Calculated properties

At the transition-state theory on HSE06-D3(BJ)//r2SCAN+rVV10 level, the reaction O-H* + Si(OEt)4 + H2O → O-Si(OEt)3* + EtOH + H2O (first ligand exchange) on (101) surface of α-cristobalite SiO₂ with 4.9 Q³ silanols per nm² (1.63 nm² cell) (remark: r2SCAN+rVV10 missed its lab check on barriers; a higher saddle may lie on the way) shows a log10 of the first-order rate constant in s⁻¹ for barrier crossing from the adsorbed state at 100 °C of -5.4, a log10 of the first-order rate constant in s⁻¹ for barrier crossing from the adsorbed state at 200 °C of -1.8, a log10 of the first-order rate constant in s⁻¹ for barrier crossing from the adsorbed state at 300 °C of 0.5 and a log10 of the first-order rate constant in s⁻¹ for barrier crossing from the adsorbed state at 400 °C of 2.2.